Simulation summary

## IrCu2Al [R3m], at 7.5 GPa
r²SCAN results
a-axis lattice constant: 4.074 Å
c-axis lattice parameter: 20.58 Å
density ρ: 11.66 g/cm^3
average nearest-neighbor distance: 2.436 Å
distance from aluminum to the closest atom in its first coordination shell: 2.420 Å
longest Al bond length in the first coordination shell: 2.898 Å

## Cs₂ClBr [C2/m], +1.6% biaxial strain in the (001) plane, other dimensions held
GGA-PBE results
average nearest-neighbor distance: 3.609 Å
distance from bromine to the closest atom in its first coordination shell: 3.643 Å
longest Br bond length in the first coordination shell: 3.728 Å

## MnCoLi₂O₄ [I4̄m2]
PBE+U results
density of electronic states g(E) within roughly 0.2 eV on either side of the Fermi level: 0.330 states/eV per atom
electron spin polarization in an energy window around EF: -76.65 %
largest single-site spin moment (m_max): 3.637 μ_B

## ZnPbSe₂ [R3̄m]
SevenNet-l3i5 (machine-learned potential) results
c11: 65.18 GPa
c12: 59.19 GPa
c13: 45.79 GPa
c33: 105.6 GPa
c44: 16.08 GPa